Computed values

crystal & case & theory & remark & result \\
\hline
amorphous Al$_2$O$_3$ surface at a coverage of 7.2 OH per nm² & surface Al atom (bonded to 4 O, and to O of the adsorbate; 1.5 Å below the adsorbate-free surface's top heavy atom) beside reacted HCHO (turned into CH3O2 (with OH from the slab, on Al)), coverage 0.90 × 10¹⁴ cm⁻² & PBEsol ΔSCF on r2SCAN+rVV10 geometries & one small patch, and a learned potential made the glass; the surface is metastable, as it has a lower form; its calibration, in a metal, may not carry over; other products may be lower & Al 2p3/2 binding energy (referenced to the vacuum level of the adsorbate-free surface, calibrated to one measured line) 79.38 eV \\
clean Al(111) surface & surface Al atom (bonded to 11 Al, and to Mo of the adsorbate; 2.3 Å below the adsorbate-free surface's top heavy atom; one of 2 alike) beside the adsorbed product of the step MoO2Cl* → MoO2* + Cl* (earlier: MoO2Cl2 dissociates at its bond to Cl), coverage 0.91 × 10¹⁴ cm⁻² & r2SCAN ΔSCF on r2SCAN+rVV10 geometries & its lab check passed, but had no case like this; the product may have lower forms & binding energy E$_b$ of the aluminum 2p3/2 level with respect to the Fermi energy after calibration to one experimental line 72.49 eV; Al 2p3/2 core-level shift with respect to the substrate line -0.17 eV; initial-state contribution to the Al 2p3/2 core-level shift relative to the substrate peak -0.27 eV; final-state relaxation term in BE(Al 2p3/2) − BE(substrate Al 2p3/2) 0.10 eV \\
AlN(10$\bar{1}$0) fully covered with Al-OH and N-H groups (one OH per top Al, one H per top N) & surface Al atom (bonded to O and 3 N; 1.6 Å below the surface's top heavy atom; one of 6 alike) & r2SCAN ΔSCF on r2SCAN+rVV10 geometries & its lab check passed, but had no case like this; the surface is metastable, as it has a lower form; its calibration, in a metal, may not carry over & vacuum-referenced Al 2p3/2 core-level binding energy calibrated against one experimental peak 78.50 eV \\
clean (110)-oriented NiAl surface & surface Al atom (bonded to 6 Ni and 2 Al, and to C and Al of the adsorbate; 0.3 Å above the adsorbate-free surface's top heavy atom) beside intact adsorbed AlMe3, coverage 1.08 × 10¹⁴ cm⁻² & PBEsol ΔSCF on r2SCAN+rVV10 geometries & its lab check passed, but had no case like this; its calibration, in a metal, may not carry over & binding energy E$_b$ of the aluminum 2p3/2 level with respect to the Fermi energy after calibration to one experimental line 72.73 eV \\
bare RuAl(110) & surface Al atom (bonded to 6 Ru and 3 Al, and to N of the adsorbate; level with the adsorbate-free surface's top heavy atom) beside adsorbed atomic N, coverage 1.00 per nm² & PBEsol ΔSCF on r2SCAN+rVV10 geometries & its lab check passed, but had no case like this; its calibration, in a metal, may not carry over & binding energy E$_b$ of the aluminum 2p3/2 level with respect to the Fermi energy after calibration to one experimental line 72.25 eV \\